With hybrid DFT (HSE06), we obtain for Co_Ti in anatase titanium(IV) oxide (charge +1, spin 1, about Cs symmetry, nucleus: Ti with 6 O at 1.94 to 2.00 Å, 3.01 Å from the atom with the most spin) (remark: not checked against measurements; a lower, rearranged state exists) a ⁴⁷Ti quadrupolar coupling constant of 6.98 MHz and an asymmetry parameter η of 0.20.